{"compound": "rhombohedral BiBr6CsLi2", "space_group": "R-3, No. 148", "method": "GGA-PBEsol", "lowest optical phonon at the zone centre (negative if imaginary) [cm⁻¹]": 31.23, "mean electronic relative permittivity": 3.338, "long-wavelength refractive index (mean over directions)": 1.827, "birefringence (extraordinary less ordinary index)": -0.222}
{"compound": "orthorhombic B3N2P", "space_group": "Imm2, No. 44", "system": "-1% biaxial strain parallel to (100)", "method": "GGA-PBEsol", "lowest optical phonon at the zone centre (negative if imaginary) [cm⁻¹]": 355.2, "mean lattice thermal conductivity at 300 K [W/(m K)]": 212.3, "mean lattice thermal conductivity at 300 K with a single isotope of each element [W/(m K)]": 237.7}
{"compound": "In2Al3As5", "space_group": "I-4m2", "system": "at 3 GPa", "method": "PET-MAD-S 1.6 (machine-learned potential)", "lowest optical phonon at the zone centre (negative if imaginary) [cm⁻¹]": 47.60}
{"compound": "Mg6S2Te3Se", "space_group": "P1", "method": "r²SCAN", "lowest optical phonon at the zone centre (negative if imaginary) [cm⁻¹]": 49.83}
{"compound": "cubic NbPt2", "space_group": "Fd-3m, No. 227", "system": "lattice fixed to that of NbCo2", "method": "HSE12", "lowest optical phonon at the zone centre (negative if imaginary) [cm⁻¹]": -102.0}
{"compound": "hexagonal HfSSe", "space_group": "P6_3mc, No. 186", "method": "optB88-vdW", "lowest optical phonon at the zone centre (negative if imaginary) [cm⁻¹]": 30.82}
{"compound": "monoclinic CaLi2Te4Th", "space_group": "P2/m, No. 10", "method": "r²SCAN", "lowest optical phonon at the zone centre (negative if imaginary) [cm⁻¹]": 49.33, "mean electronic relative permittivity": 6.832, "long-wavelength refractive index (mean over directions)": 2.614}
{"compound": "monoclinic BiNa2SeTe3Y", "space_group": "Pm, No. 6", "system": "-1% biaxial strain parallel to (010)", "method": "GGA-PBEsol", "lowest optical phonon at the zone centre (negative if imaginary) [cm⁻¹]": 39.79, "mean electronic relative permittivity": 9.662, "long-wavelength refractive index (mean over directions)": 3.108}
{"compound": "tetragonal AlEr2La", "space_group": "P4/mmm, No. 123", "method": "MACE-MPA-0 (machine-learned potential)", "lowest optical phonon at the zone centre (negative if imaginary) [cm⁻¹]": 60.23}
{"compound": "tetragonal AgNPdSr2", "space_group": "P4/mmm, No. 123", "method": "GGA-PBEsol", "lowest optical phonon at the zone centre (negative if imaginary) [cm⁻¹]": 38.30, "resistivity from phonons at 300 K (in the basal plane) [μΩ cm]": 42.45, "resistivity from phonons at 300 K (along c) [μΩ cm]": 11.22, "electron-phonon coupling constant λ": 0.221, "electrons' mean free path at 300 K [nm]": 11.08}
{"compound": "Ge3Sn6C", "space_group": "R3m", "system": "at 3 GPa", "method": "GGA-PBEsol", "lowest optical phonon at the zone centre (negative if imaginary) [cm⁻¹]": 20.20}
{"compound": "monoclinic Br2CsIn", "space_group": "C2/c, No. 15", "method": "r²SCAN", "lowest optical phonon at the zone centre (negative if imaginary) [cm⁻¹]": 23.80, "mean electronic relative permittivity": 3.453, "long-wavelength refractive index (mean over directions)": 1.858}